[r2SCAN] Ni12BaB6 (R-3m): magnetic moment = 0.00 μ_B/atom
[r2SCAN+rVV10] KCl3 (Pbca): magnetic moment = 0.00 μ_B/atom
[r2SCAN] CdNdPO (R-3m) (remark: 4f moments left out): magnetic moment = 0.00 μ_B/atom
[r2SCAN] rock-salt VH (Fm-3m): magnetic moment = 0.07 μ_B/atom